DFT-HSE06 run on Li2ZnSiSe2S2 (C2) finished: bulk modulus = 43 GPa
vdW-DF3-opt1 run on Hf2ZrSSe5 (Cm), -1% biaxial strain in the (001) plane finished: theoretical band gap = 0.34 eV
DFT-r2SCAN run on Rb2TiCl4Br2 (I4/mmm), +1.6% biaxial strain in the (001) plane finished: theoretical band gap = 2.01 eV
DFT-HSE06 run on iron mononitride (I4/mmm) finished: magnetic moment = 0.00 μB per atom
BEEF-vdW run on TiMoReS6 (Cm), at 3 GPa finished: theoretical band gap = 0.00 eV
RPA@r2SCAN run on TaZrB4 (P6/mmm) finished: formation energy = -0.88 eV per atom
DFT (LDA) run on Bi3O4I (P4/mmm) finished: formation energy = -1.43 eV per atom
DFT-r2SCAN run on Mg3Sc3Au2 (P-62m), on the lattice of Mg3Sc3Rh2 finished: resistivity from phonons at 300 K (in the basal plane) = 58.31 μΩ cm, resistivity from phonons at 300 K (along c) = 26.27 μΩ cm, electron-phonon coupling constant λ = 0.543, electrons' mean free path at 300 K = 4.557 nm